First-principles data

ScAl$_{7}$N$_{8}$ (001) surface [Cm], terminated by Al$_{2}$N over N, from the bulk band edges; hybrid DFT (HSE06); ionisation energy: 6.96 eV
Sr$_{3}$CaIrO$_{6}$ (11$\bar{2}$0) surface [R$\bar{3}$c], terminated by 2 Sr over 2 O, from the bulk band edges; DFT (r2SCAN); ionisation energy: 2.40 eV
Sr$_{2}$InIrO$_{6}$ (010) surface [P2$_{1}$/c], terminated by O over O and SrO, from the bulk band edges; hybrid DFT (HSE06); ionisation energy: 6.03 eV
Co(C$_{4}$H$_{6}$N$_{8}$)(N$_{3}$)$_{2}$ (001) surface [P$\bar{1}$], terminated by N over H, from the bulk band edges; r2SCAN+rVV10; ionisation energy: 5.62 eV
Ca$_{5}$P$_{8}$ (010) surface [C2/m], terminated by Ca over Ca and 2 P, from the bulk band edges; hybrid DFT (HSE06); ionisation energy: 3.92 eV
Mg$_{3}$ZnO$_{4}$ (110) surface [P4/mmm], terminated by Mg$_{3}$ZnO$_{4}$ over Mg$_{3}$ZnO$_{4}$, from the bulk band edges; hybrid DFT (HSE06); ionisation energy: 5.49 eV
LaBN$_{2}$ (1$\bar{1}$0) surface [P$\bar{1}$], terminated by N over B$_{2}$N, from the bulk band edges; hybrid DFT (HSE06); ionisation energy: 4.77 eV
CaGa$_{4}$O$_{7}$ (111) surface [C2/c], terminated by O over Ca, Ga and O, from the bulk band edges; hybrid DFT (HSE06); ionisation energy: 7.58 eV
2H-CuInO$_{2}$ (10$\bar{1}$0) surface, terminated by CuO$_{2}$ over 2 In, from the bulk band edges; DFT (r2SCAN); ionisation energy: 5.16 eV
Sn$_{2}$P$_{2}$Se$_{6}$ (001) surface [P2$_{1}$/c], terminated by Se over Sn, from the bulk band edges; hybrid DFT (HSE06); ionisation energy: 5.71 eV
MgCo2(PO4)2 [P21/c], (011) surface, ending in O over Co, O, P and O, from the bulk band edges; hybrid DFT (HSE06); ionisation energy: 7.94 eV
α-Mn$_{2}$GeO$_{4}$ (110) surface, terminated by 2 O over GeO, from the bulk band edges; r2SCAN+U; ionisation energy: 5.75 eV